Simulation summary

F at the [0001]-tilt Σ7 (21$\bar{3}$0) symmetric grain boundary in hcp Ru, substituting for Ru, 1.64 solute atoms per nm² / r2SCAN meta-GGA / shortest F-Ru distance: 2.05 Å / Bader charge of the F solute: -0.72 e / expansion normal to the boundary, relative to the clean one: -0.14 Å